DD-RSH-CAM predicts that Sc$_3$InN$_4$ (space group I4/mmm) (under 4.5 GPa) has a computed lowest direct bandgap of 1.903 eV. PBEsol predicts that Ba$_2$LaNbO$_6$ (space group R-3) (in the Ba$_2$LaBiO$_6$ lattice) has a softest optical mode frequency at q = 0 (negative if unstable) of 18.14 cm^-1, an average high-frequency dielectric constant of 4.901, a polarization-averaged long-wavelength refractive index of 2.214 and a Δn (n$_e$ − n$_o$) of -0.017. HSE06 gives NaIn$_2$BiI$_6$ (space group R3) a volume of 44.9 Å³ per atom. PBEsol gives TlCu$_3$S$_2$ (space group P-3m1) a volume of 21.9 Å³ per atom. r2SCAN gives AgAl$_2$AsTe$_2$ (space group I-4m2) a softest optical mode frequency at q = 0 (negative if unstable) of 37.64 cm^-1, a Tr(κ$_L$)/3 at 300 K of 3.008 W/m-K, a lattice thermal conductivity perpendicular to the c axis at 300 K of 3.808 W/m-K and a directionally averaged lattice thermal conductivity at 300 K without isotope scattering of 3.030 W/m-K. rSCAN gives CeFeGe$_3$ (space group I4mm) (under uniaxial strain of -1% in the [001] direction) a volume of 17.8 Å³ per atom. PET-OMat-S (machine-learned potential) predicts that InGa2N2As (space group P3m1) (at 15 GPa) has a volume of 14.9 Å³ per atom. MS2 predicts that CaIrP (space group P-6m2) (remark: doubtful: it includes the strain energy of another functional's geometry) has a ΔH$_f$ of -0.71 eV per atom. r2SCAN gives Sn$_5$S$_2$Te$_3$ (space group Cm) (biaxially strained by +1% in the (001) plane) a computed energy band gap of 0.32 eV. PET-MAD-S 1.6 (machine-learned potential) predicts that Ti$_6$Ga$_2$C (space group P4/mmm) (+2% strain along [001], no Poisson relaxation) has a total energy per atom referenced to zero strain of 2.575 meV per atom and a uniaxial stress σ (positive in tension) of 2.678 GPa. WC predicts that GeSi3 (space group P-4m2) (-0.75% biaxial strain in the (001) plane) has a volume of 20.6 Å³ per atom. MACE-MPA-0 (machine-learned potential) gives TaRuFe$_4$ (space group F-43m) a softest optical mode frequency at q = 0 (negative if unstable) of 97.71 cm^-1. PBEsol gives HfWSi (space group Pnma) a N(E) within ~0.4 eV of E$_F$ of 0.406 states/eV per atom, a G$_H$ of 115.3 GPa, a modulus of elasticity (Hill average) of 293.1 GPa, a polycrystalline Poisson's ratio ν (Hill average) of 0.271, a longitudinal sound speed in the polycrystalline material of 5.248 km/s and a transverse sound velocity v$_t$ of the polycrystalline aggregate of 2.940 km/s. DD-RSH-CAM predicts that BaWSe$_4$ (space group I4$_1$/amd) (under biaxial strain of +2% in the (001) plane, other dimensions fixed) has a computed lowest direct bandgap of 2.419 eV. HSE06 gives Nb2CuCS2 (space group P3m1) (-1.5% biaxial strain in the (11-20) plane) a N(E) within ~0.2 eV of E$_F$ of 0.174 states/eV per atom, a total energy per atom referenced to zero strain of 6.841 meV per atom and a mean in-plane stress (negative in compression) of -5.132 GPa. HSE06 predicts that Co$_2$Al$_3$ (space group P-3m1) has an elastic modulus C$_{33}$ of 311.0 GPa, an elastic modulus C$_{44}$ of 77.87 GPa, a polycrystalline Poisson's ratio ν (Hill average) of 0.272, a longitudinal sound speed in the polycrystalline material of 7.304 km/s, a transverse sound velocity v$_t$ of the polycrystalline aggregate of 4.088 km/s and a Θ$_D$ (elastic) of 573.8 K. LDA predicts that CrCuTe$_4$ (space group P2/m) (under biaxial strain of +3% in the (100) plane, other dimensions fixed) has a N(E) within ~0.2 eV of E$_F$ of 0.413 states/eV per atom, a spin polarisation near the Fermi level of -29.45 % and a largest on-site spin moment of 2.871 μB. PET-MAD-S 1.6 (machine-learned potential) gives monoclinic CdMg3SSeTe2 (space group Cm) a ΔH$_f$ of -1.14 eV per atom. PET-OMat-S (machine-learned potential) predicts that Hg$_2$Zn$_3$S$_2$Te$_3$ (space group R3m) (biaxially strained by -1% in the (10-10) plane) has a volume of 28.1 Å³ per atom. PBEsol gives TiNbCAs (space group P63mc) an elastic modulus C$_{33}$ of 359.0 GPa, an elastic modulus C$_{44}$ of 187.4 GPa, a polycrystalline Poisson's ratio ν (Hill average) of 0.230, a longitudinal sound speed in the polycrystalline material of 7.392 km/s, a transverse sound velocity v$_t$ of the polycrystalline aggregate of 4.377 km/s and a Θ$_D$ (elastic) of 607.1 K. MS1 predicts that Ba4SnP (space group P4/mmm) has a ΔH$_f$ of -0.77 eV per atom. LDA predicts that Nb$_2$AgCl$_{12}$ (space group P-1) has a volume of 22.4 Å³ per atom. PBEsol predicts that BaIrGe (space group P4/nmm) (remark: without LO-TO splitting) has a highest-frequency Γ mode without LO–TO splitting of 239 cm^-1. HSE06@PBE predicts that MgCN2 (space group R-3m) has a computed lowest direct bandgap of 5.864 eV.